DFT results

## tetragonal (P42/nmc) HfO2 with Ti on 12.5% of the cation sites, clamped to the polar phase's (111) plane at -2% biaxial strain, in its own lowest orientation, one quasi-random Hf28Ti4O64 cell
LDA results
remark: not checked against measurements; the tetragonal cell is distorted, and is tetragonal only on average
max(apc, bpc, cpc): 5.118 Å